First-principles data

According to PBE0, Cr substituting for Cu in RaCuB2O5 (space group C2) (1 in 6) has a theoretical E_LUMO − E_HOMO of 3.273 eV, a net spin magnetisation per cell of 9 μ_B and a maximum spin magnetic moment on a single atom of 3.197 μ_B.
According to LDA, a neutral Te-site vacancy (site 1 of 2) in Sb4Te2Se (space group C2/m, monoclinic) (42-atom supercell, referenced to the pure elements) (remark: doubtful: it includes the strain energy of another functional's geometry) has a formation energy of 1.73 eV.
At the HSE06 level, MgPbSSe (space group P2/m, monoclinic) shows a theoretical band-gap energy of 1.22 eV.
According to HSE06+D3(BJ), In2SSe2 (space group C2/m, monoclinic) has a theoretical band-gap energy of 2.01 eV.